DFT results

According to LAK, BaGe$_{3}$ in P6$_{3}$/mmc (r2SCAN-relaxed structure) has a product ρλ of resistivity and mean free path (constant mean free path, along a) of 43.6 ×10⁻¹⁶ Ω m², a product ρλ of resistivity and mean free path (constant mean free path, along c) of 8.17 ×10⁻¹⁶ Ω m² and a product ρλ of resistivity and mean free path (constant mean free path, from the conductivity's mean over directions) of 17.8 ×10⁻¹⁶ Ω m². At the PBE0-D3(BJ)//ωB97X-D3(BJ) level, gaseous Si(nPr)(OMe)3 (name: trimethoxy(propyl)silane) (remark: not checked against measurements) shows a vertical ionization energy of 9.48 eV and an adiabatic ionization energy of 8.74 eV. According to r2SCAN+rVV10, a surface Ru atom (bonded to 9 Ru, and to O of the adsorbate; level with the adsorbate-free surface's top heavy atom; one of 2 alike) beside the adsorbed product of the step OMe* → H2C=O* + H* (earlier: OMe is adsorbed alone) on bare Ru(0001) (coverage 0.99 per nm²) (remark: the product may have lower forms) has a shortest bond length Ru-Ru of 2.58 Å, a longest bond length Ru-Ru of 2.76 Å and a bond length Ru-O (to the adsorbate) of 2.12 Å. According to B3LYP-D4/C-PCM with 12 explicit outer waters, the aqueous [Zr(C$_{3}$H$_{3}$O$_{4}$)(OH)(H$_{2}$O)$_{5}$]²⁺ ion (dodecahedral, singlet, ligand bound by 2 carboxyl O, protonated at carboxyl O; ligand, in any protonation state: malonate) has a mean bond length from Zr to the ligand's carboxyl O of 2.198 Å, a mean bond length from Zr to hydroxide of 2.027 Å, a mean bond length from Zr to water of 2.288 Å, a number of hydrogen bonds donated to the outer waters of 9 and a number of hydrogen bonds accepted from the outer waters of 3. At the r2SCAN level, a Zn atom (bonded to 4 O; 3.46 Å from the defect) at an O vacancy holding one H (charge +1; as H on metal; the missing O was bonded to 1 In, 2 Ga and 1 Zn; nearest metals Ga at 1.7 Å, In at 2.5 Å, Ga at 2.6 Å, Zn at 2.7 Å and Ga at 3.4 Å) in low-density amorphous structure of InGaZnO$_{4}$ at 5.53 grams per cubic centimetre (remark: not checked against measurements; a learned potential made the glass; without the cell's charged background, about 0.2 eV higher per unit of positive charge; with the core hole its sign may differ) shows an initial-state Zn 1s binding-energy shift (relative to its element's mean in the defect-free film) of -0.09 eV and an initial-state Zn 1s binding-energy shift (relative to the same atom without the defect) of -0.07 eV. At the harmonic transition-state theory on rev-vdW-DF2 level, the reaction CH2CCHC* → CHCCHC* + H* on Ir(111) (remark: this method missed its lab check on barriers) shows a log10 of the forward rate constant in s⁻¹ (200 °C) of 4.0, a log10 of the forward rate constant in s⁻¹ (300 °C) of 5.7, a log10 of the forward rate constant in s⁻¹ (400 °C) of 6.8 and a log10 of the backward rate constant in s⁻¹ (300 °C, per site at unit coverages) of 5.9. According to HSE06 on r2SCAN geometries, an O atom (bonded to 1 In, 1 Ga and 1 Zn; 2.48 Å from the defect) at interstitial H (charge -1; as H on metal; nearest metals In at 1.9 Å, In at 2.1 Å, Ga at 2.2 Å, Zn at 3.0 Å and Zn at 3.1 Å) in amorphous InGaZnO_x (In/Ga/Zn molar ratio 5/1/3) (remark: such values missed their lab check; a learned potential made the glass; usually not the lowest form at this charge) has a quadrupole coupling C_Q of ¹⁷O of 4.54 MHz. According to PBE0-D3(BJ)//ωB97X-D3(BJ), fragmentation of a free AuCl molecule into atomic gold and the Cl⁻ anion upon electron capture (remark: not checked against measurements) has a thermochemical threshold energy at 0 K of -0.61 eV. According to HSE06 ΔSCF on r2SCAN+rVV10 geometries, a surface O atom (bonded to 2 H and Hf; donating an H bond to O; 1.2 Å below the adsorbate-free surface's top heavy atom) beside intact adsorbed HF on HfO$_{2}$ (amorphous, 6.7 surface OH per nm²) (0.84 nm⁻² coverage) (remark: its lab check passed, but had no case like this; one small patch, and a learned potential made the glass; partly dissociated, with a bond stretched by over 18%; at best metastable, as a reacted form is lower) has a core-level O 1s binding energy (from the vacuum level of the adsorbate-free surface, calibrated to one measured line) of 536.01 eV and a core-level O 1s binding-energy shift (relative to the substrate's own line) of 1.66 eV. According to PBEsol on r2SCAN geometries, slip by 1/6[11-2] on (111) in ZnS in F-43m (in the glide set, with 10×10²⁰ free holes per cm³) (remark: not checked against measurements) has a unstable stacking fault energy (relaxed only along the normal) of 738 mJ/m² and a fault energy after the whole slip (relaxed only along the normal) of 14.1 mJ/m². At the harmonic transition-state theory on r2SCAN+rVV10//rev-vdW-DF2 level, *AlH → *Al + *H on the mixed Al/Ni-terminated NiAl(110) surface (remark: the same calculation in rev-vdW-DF2 missed its lab check on barriers) shows a log10 of the forward rate constant in s⁻¹ (200 °C) of 6.2, a log10 of the forward rate constant in s⁻¹ (300 °C) of 7.4, a log10 of the forward rate constant in s⁻¹ (400 °C) of 8.2 and a log10 of the backward rate constant in s⁻¹ (300 °C, per site at unit coverages) of 10.4. According to rev-vdW-DF2//r2SCAN+rVV10, MoO2Cl2 adsorbed on a full inhibitor layer of butanethiol (bound by BuSH → C4H9S* + H*; 5.1 per nm²), less one molecule per cell, on bare (001) face of TiSi$_{2}$ in the C54 structure (Strukturbericht notation) (surface cell area 1.57 nm²) (remark: not checked against measurements; the slab has a lower form) has a molecular adsorption energy (negative if bound) of -1.71 eV. At the a collision-limit estimate on r2SCAN-D4//PBE0-D3(BJ) level, the gas-phase reaction AgCl(OH2) → AgCl + H2O (remark: not checked against measurements) shows a log10 of an upper bound on the high-pressure rate constant in s⁻¹ (200 °C) of 7.2, a log10 of an upper bound on the high-pressure rate constant in s⁻¹ (300 °C) of 8.8 and a log10 of an upper bound on the high-pressure rate constant in s⁻¹ (400 °C) of 9.9. According to HSE06, N on C's site next to interstitial H in 4H-SiC in P63mc (on the quasi-cubic site of C, net spin 1 μB at charge +1 and 0 μB at charge 0) (remark: one charge is never the lowest (negative U); such values missed their lab check) has an emission width at 0 K (electron capture at charge +1) of 0.59 eV. At the RPBE on rescaled r2SCAN geometries level, F at a vacancy trap on the Al sublattice of PtAl$_{2}$ in Fm-3m (remark: not checked against measurements; a lower, broken-up form of the interstitial isn't counted) shows a log10 of the vacancies per host atom needed to trap half of the F (100 °C) of -12.3, a log10 of the vacancies per host atom needed to trap half of the F (400 °C) of -7.0 and a log10 of the vacancies per host atom needed to trap half of the F (800 °C) of -4.5. At the PBEsol level, Nb on a lattice site ($\mathrm{Nb_{W}}$) in W (remark: this method missed its lab check) shows an isotropic principal value of the elastic dipole (positive if it expands the crystal) of 3.0 eV. At the ωB97M-V//ωB97X-D3(BJ) level, gaseous SiFCl2Br (name: bromodichlorofluorosilane) shows a Br 4p share of the orbital emptied by vertical ionization of 77 %, a Cl 3p share of the orbital emptied by vertical ionization of 22 % and a root-mean-square radius of the orbital emptied by vertical ionization of 1.9 Å. According to LAK on r2SCAN geometries, an O atom (bonded to 2 In and 2 Zn; 3.23 Å from the defect) at an O vacancy (charge +2; the missing O was bonded to 2 In and 2 Zn; nearest metals In at 2.5 Å, Zn at 2.6 Å, Zn at 2.6 Å, Zn at 2.6 Å and In at 2.7 Å) in amorphous In-Ga-Zn oxide (In:Ga:Zn = 5:1:6) (remark: such values missed their lab check; a learned potential made the glass) has a quadrupole coupling C_Q of ¹⁷O of 3.22 MHz. According to rev-vdW-DF2, the sublimation 1/3 Al3(OMe)3Cl6(s) → AlCCl2H3O(g) (P21/c molecular crystal with 4 formula units in the primitive unit cell) (remark: this method missed its lab check on differences between like compounds) has a change in zero-point energy on sublimation of -6.2 kJ/mol. At the RPBE//PBE0-D3(BJ) level, the gas-phase reaction Al(CH3CH(CH3)O)(N(CH3)2)2 → Al(N(CH3)2)2(CH3CHO) + CH3 (remark: not checked against measurements) shows a reaction enthalpy at 298 K of 305.1 kJ/mol. According to r2SCAN+rVV10, anatase TiO2 with 6 Hf for Ti in 8 formula units (one quasi-random cell, stress-free, space group C2/m) (remark: not checked against measurements) has a share of O in the valence band edge of 0.97, a share of Ti in the conduction band edge of 0.81 and a share of Hf in the conduction band edge of 0.15. According to r2SCAN, an O atom (bonded to 2 In and 1 Ga; to 3 In and 1 Zn without the defect; 2.42 Å from the defect) at an O vacancy (charge +2; the missing O was bonded to 2 In and 2 Ga; nearest metals In at 2.2 Å, Ga at 2.2 Å, Ga at 2.3 Å, In at 2.4 Å and In at 3.0 Å) in amorphous InGaZnO_x (In/Ga/Zn molar ratio 3/2/1) (remark: not checked against measurements; a learned potential made the glass; includes a lasting rearrangement of the glass; without the cell's charged background, about 0.2 eV higher per unit of positive charge; with the core hole its sign may differ) has an initial-state O 1s binding-energy shift (relative to its element's mean in the defect-free film) of 0.11 eV and an initial-state O 1s binding-energy shift (relative to the same atom without the defect) of -0.04 eV. At the ωB97M-V//ωB97X-D3(BJ) level, the gas-phase ion-pair formation e⁻ + MgCl(OSiMe3) → MgCl⁻ + OSiMe3⁺ (rearranged) + e⁻ (remark: not checked against measurements) shows a thermochemical threshold energy at 0 K of 9.28 eV. According to CCSD(T)//ωB97X-D3(BJ), the gas-phase dissociative electron attachment e⁻ + NEt → CH3CHN⁻ + H (parent molecule: ethylnitrene) (remark: not checked against measurements) has a thermochemical threshold energy at 0 K of 0.62 eV.